First-principles data

formula  space group  system  theory  remark  result
H1 I1 Na1 Rb1  P4mm  ε_[001] = +1%, uniaxial  DFT-PBE  -  lowest optical phonon at the zone centre (negative if imaginary) 34.78 cm⁻¹; mean electronic relative permittivity 2.768; long-wavelength refractive index (mean over directions) 1.664; birefringence (extraordinary less ordinary index) -0.054
Sb2 Se1 Te2  -  free-standing 2D crystal, isotropic in-plane strain of +4%  DFT-PBEsol  -  mean distance to the nearest neighbour 2.818 Å; height between the outermost atoms 6.340 Å; shortest distance from Se to its first shell of neighbours 2.605 Å; longest distance from Se to its first shell of neighbours 3.174 Å
Pb7S4Se3  R-3m  -  DFT-PBE  -  formation energy -0.56 eV per atom
F1 Mn1 Sb1 Sr1  P4/nmm  -  DFT-PBEsol  -  largest spin moment on one atom 3.512 μB
cubic Nb$_{3}$Sn  -  under an applied pressure of 3 GPa  WC  -  density of states within about 0.2 eV of the Fermi level 1.427 states/eV per atom
Al1 Ni2 Sb1  P4mm  under biaxial strain of +3% in the (100) plane, other dimensions fixed  DFT-PBE  doubtful  energy relative to the unstrained cell 20.93 meV/atom
merenskyite (PdTe$_{2}$)  -  (0001) in-plane biaxial strain of -1%  MACE-MPA-0 (machine-learned potential)  without LO-TO splitting  highest zone-center phonon frequency 156 cm⁻¹
As1 Cd2 Cl1  -  free-standing 2D crystal  hybrid DFT (HSE06)  -  theoretical smallest direct gap 0.538 eV